DFT results

According to r2SCAN, Ta<sub>5</sub>NbMo<sub>6</sub> [Immm, no. 71] has a lattice parameter a of 4.555 Å, a b lattice parameter of 6.435 Å, a lattice parameter c of 13.62 Å, a ρ<sub>calc</sub> of 13.09 g/cm^3, a mean nearest-neighbour distance of 2.779 Å and a smallest interatomic separation of 2.777 Å.
At the EAM (force field) level, Ag<sub>2</sub>Cu<sub>5</sub> [R-3m, no. 166] (remark: without LO-TO splitting) shows a top zone-centre optical mode of 258 1/cm.
At the r2SCAN level, a neutral V<sub>Gd</sub> center in Gd<sub>3</sub>Cu<sub>3</sub>Sb<sub>4</sub> [I-43d, no. 220] (40-atom supercell, referenced to the pure elements) shows an energy of formation of 4.22 eV.
At the WC level, the (110) RbKCdO<sub>2</sub> surface [I4mm, no. 107] (5.6 Å thick layer) shows an ionization potential of 3.52 eV.
At the PBEsol+SOC level, the (010) surface of K2VCl3F [Immm] (4.9 Å film) (remark: not the ground state) shows a largest on-site spin moment of 2.621 μ_B and a magnitude of the largest atomic orbital magnetic moment of 0.042 μ_B.
At the r2SCAN level, the (001) ZrNiSi surface [I4/mmm, no. 139] (12.9 Å thick layer) shows a work function φ of 2.91 eV.
At the SevenNet-l3i5 (machine-learned potential) level, Ti<sub>2</sub>Nb<sub>3</sub>Ru<sub>5</sub> [C2/m, no. 12] shows a V/N of 15.5 Å3/atom.
According to HSE03+SOC, the (010) surface of TiPt2 [Immm] (11.3 Å film) (remark: doubtful: it includes the strain energy of another functional's geometry) has a γ<sub>surf</sub> of 2.72 J m⁻².
According to LDA, the (100) Cd<sub>4</sub>HgS<sub>4</sub>Te surface [Imm2, no. 44] (8.5 Å thick layer) has an ionization potential of 5.52 eV.
According to mBEEF, a neutral Cu<sub>i</sub> center in Au<sub>8</sub>CuIn<sub>2</sub> [Immm, no. 71] (33-atom supercell, referenced to the pure elements) (remark: doubtful: it includes the strain energy of another functional's geometry) has an energy of formation of 0.23 eV.
At the HSE06 level, W3SeO12 [R-3] shows a computed band gap of 3.16 eV.
According to r2SCAN+SOC, a Sr<sub>Ca</sub> center (18-fold site) in CaPt<sub>3</sub>PdB [P6/mmm, no. 191] (x_Sr = 16.7%) has an electronic density of states near the Fermi level (within about 0.4 eV) of 0.410 states/eV per atom.